Simulation summary

Q: What does PBE give for ordered PbSe0.25S0.75 (space group Pm-3m) (remark: doubtful: it includes the strain energy of another functional's geometry)?
A: The mixing energy relative to PbSe and PbS in the Fm-3m structure is 9.864 meV/atom.

Q: What does LDA give for ordered PbSe0.75S0.25 (space group Pm-3m) (remark: doubtful: it includes the strain energy of another functional's geometry)?
A: The mixing energy relative to PbSe and PbS in the Fm-3m structure is 9.761 meV/atom.